Computed values

RhNi3Al4 (P4/mmm), Cu substituting for Ni (site 1 of 2), 1 in 12
functional: N12
substitution energy E<sub>sub</sub>: 1.02 eV

BaMg<sub>2</sub>Ga<sub>6</sub> (Immm, #71), K dopant on a Ba site, 1 in 4
functional: r2SCAN meta-GGA
substitution energy E<sub>sub</sub>: 1.46 eV

NbOBr<sub>3</sub> (P-42<sub>1</sub>m, #113)
functional: HSE06+D3
computed largest eigenvalue gap in the neighborhood of the Fermi level: 3.135 eV
computed HOMO-LUMO gap: 3.135 eV

NaAgC<sub>2</sub> (P4/mmm, #123)
functional: r2SCAN meta-GGA
cell length a: 3.712 Å
unit cell dimension c: 5.306 Å

CdGa<sub>2</sub>SnO<sub>6</sub> (C2/c, #15), (001) slab, 11.1 Å film
functional: r2SCAN meta-GGA
computed band-gap energy: 1.28 eV

K<sub>2</sub>NiBr<sub>5</sub> (I4mm, #107)
functional: PBEsol+DMFT
maximum PM-phase persistent d-shell moment: 1.082 μB
highest instantaneous on-site magnetic moment of the d electrons: 1.436 μB

TiPtSi<sub>2</sub> (Pmn2<sub>1</sub>, #31), (010) slab, 11.1 Å film
functional: r2SCAN meta-GGA
E<sub>vac</sub> − E<sub>F</sub>: 3.97 eV

magnesium gold nitride (Mg₃AuN) (Pm3̄m), neutral Au monovacancy (V_Au), 40-atom cell, from the pure elements
functional: vdW-DF2
remark: doubtful
formation enthalpy: 2.21 eV

Te4O9 (R-3), Pt substituting for Te (6-fold site), 1 in 8
functional: HSE06 hybrid DFT
computed largest eigenvalue gap in the neighborhood of the Fermi level: 2.331 eV
computed HOMO-LUMO gap: 0.603 eV
M<sub>tot</sub> per cell: 2 μB
largest single-site spin moment (m<sub>max</sub>): 0.566 μB

LaAu<sub>2</sub>Ge<sub>2</sub> (Fmmm, #69)
functional: DFT (PBEsol)
D(E) averaged from about 0.4 eV below to about 0.4 eV above E<sub>F</sub>: 0.284 states/eV per atom

Ba<sub>5</sub>GaSi<sub>2</sub> (Fmmm, #69)
functional: r2SCAN meta-GGA
D(E) averaged from about 0.4 eV below to about 0.4 eV above E<sub>F</sub>: 0.836 states/eV per atom

TiPd6Bi (P4/mmm), neutral Bi vacancy, 32-atom cell, from the pure elements
functional: HSE06 hybrid DFT
remark: doubtful: it includes the strain energy of another functional's geometry
formation enthalpy: 1.68 eV

YSc<sub>3</sub>Cu<sub>4</sub> (P4/mmm, #123), Zr dopant on a Sc site (site 3 of 3), 1 in 12
functional: PET-OMat-S (machine-learned potential)
substitution energy E<sub>sub</sub>: 0.31 eV

B1 NbC, Mn dopant on a Nb site, 1 in 16
functional: r2SCAN+rVV10
remark: doubtful
substitution energy E<sub>sub</sub>: 2.34 eV

YPd<sub>4</sub>Zn<sub>8</sub> (C2/m, #12), neutral Y-on-Pd antisite, 26-atom cell
functional: HSE06 hybrid DFT
D(E) averaged from about 0.4 eV below to about 0.4 eV above E<sub>F</sub>: 0.350 states/eV per atom

3R-CuInO<sub>2</sub>, Re dopant on an In site, 1 in 7
functional: PBEsol+SOC
remark: doubtful: the moment doesn't fit the electron count, so bands are partly filled on this k-mesh
M<sub>tot</sub> per cell: 2.598 μB
largest single-site spin moment (m<sub>max</sub>): 2.062 μB
maximum on-site orbital magnetic moment (absolute value): 0.066 μB

Y<sub>4</sub>CS<sub>3</sub> (I4/mmm, #139)
functional: DFT (PBEsol)
bulk modulus: 106 GPa

K<sub>2</sub>CdSbH (P2<sub>1</sub>/m, #11)
functional: mBEEF
computed band-gap energy: 1.04 eV

A15 Cr<sub>3</sub>Ge, Si dopant on a Ge site, 1 in 8
functional: r2SCAN meta-GGA
D(E) averaged from about 0.4 eV below to about 0.4 eV above E<sub>F</sub>: 0.708 states/eV per atom

CaLaPd<sub>4</sub>Ge<sub>2</sub> (P-6m2, #187), (11-20) slab, 10.9 Å film
functional: HSE06 hybrid DFT
computed band-gap energy: 0.00 eV

Sc<sub>2</sub>InGaO<sub>6</sub> (R-3, #148)
functional: DFT (PBEsol)
E<sub>f</sub>: -2.63 eV/atom

ZrIr2 (I41/amd)
functional: HSE06 hybrid DFT
D(E) averaged from about 0.4 eV below to about 0.4 eV above E<sub>F</sub>: 0.451 states/eV per atom

Nb<sub>3</sub>Ga<sub>2</sub>C (P4<sub>1</sub>32, #213), (001) slab, 8.8 Å film
functional: r2SCAN meta-GGA
E<sub>surf</sub>: 2.58 J/m2

GdB<sub>4</sub> (P4/mbm, #127), N dopant on a B site (site 3 of 3), 1 in 32
functional: DFT (PBEsol)
cell length a: 7.081 Å
unit cell dimension c: 3.996 Å
average nearest-neighbor distance at the 5-coordinate dopant site: 1.785 Å
per-atom volume change ΔV/V<sub>0</sub>: -0.666 %

Sr<sub>2</sub>Si<sub>3</sub> (Cmcm, #63)
functional: r2SCAN meta-GGA
D(E) averaged from about 0.4 eV below to about 0.4 eV above E<sub>F</sub>: 0.440 states/eV per atom

IrPd<sub>7</sub> (Fm-3m, #225), Li dopant on an Ir site, 1 in 4
functional: DFT (PBEsol)
D(E) averaged from about 0.4 eV below to about 0.4 eV above E<sub>F</sub>: 1.601 states/eV per atom

MgTi<sub>2</sub>C (P6<sub>3</sub>/mmc, #194)
functional: r2SCAN meta-GGA
D(E) averaged from about 0.4 eV below to about 0.4 eV above E<sub>F</sub>: 0.697 states/eV per atom

ordered ScSe<sub>0.5</sub>S<sub>0.5</sub> (P6<sub>3</sub>/mmc, #194)
functional: SevenNet-l3i5 (machine-learned potential)
volume: 19.2 Å³/atom

H<sub>2</sub>P<sub>2</sub>ZrO<sub>6</sub> (P-3, #147), 2D sheet, 1 layer
functional: rVV10
E<sub>vac</sub> − E<sub>CBM</sub>: 2.21 eV

Ba<sub>4</sub>PdAu (C2/c, #15), (001) slab, 6.4 Å film
functional: optB88-vdW
E<sub>vac</sub> − E<sub>F</sub>: 1.30 eV

La<sub>2</sub>Pd<sub>2</sub>Cu (Immm, #71)
functional: r2SCAN meta-GGA
E<sub>f</sub>: -0.63 eV/atom

InSnBr3 (R-3)
functional: HSE06 hybrid DFT
remark: doubtful
m<sub>e</sub>*: 0.67 mₑ